DFT results

Formula, Symmetry, Case, Theory, Remark, Substitution energy [eV]
M-type lutetium tantalate, -, "As-on-Ta substitution (As_Ta), site fraction 1/4", r2SCAN+rVV10, -, 5.8
Zr2Si2TeSe, P4mm, "As substituting for Si, 1 in 8", GGA-PBEsol, doubtful: it relaxed to a cell whose proportions differ from the given one's by over 8%, 0.0
hexagonal Mg14CuBi, P-6m2, "Mn-on-Mg substitution (Mn_Mg) (next to 12 Mg), site fraction 1/28", MACE-MPA-0 (machine-learned potential), -, 0.6
tetragonal ZrNi2Si2, I4/mmm, "Ge-on-Ni substitution (Ge_Ni), site fraction 1/10", HSE, doubtful: it includes the strain energy of another functional's geometry, 1.9
tetragonal CrZn6, I4/mmm, "Cd-on-Zn substitution (Cd_Zn) (site 1 of 2), site fraction 1/24", SevenNet-0 (machine-learned potential), -, 0.3
tetragonal Hf2PdNi3Al2, P-4m2, "Fe-on-Ni substitution (Fe_Ni) (site 2 of 3), site fraction 1/12", BLYP, doubtful: it includes the strain energy of another functional's geometry, 0.4
Ti2Sn3Se10, P-1, "Bi substituting for Se (site 2 of 5), 1 in 20", MACE-MPA-0 (machine-learned potential), doubtful: it includes the strain energy of another functional's geometry, 0.2
rhombohedral Ga3AlN3P, R3m, "As-on-N substitution (As_N), site fraction 1/12", HSE, doubtful: it includes the strain energy of another functional's geometry, 1.0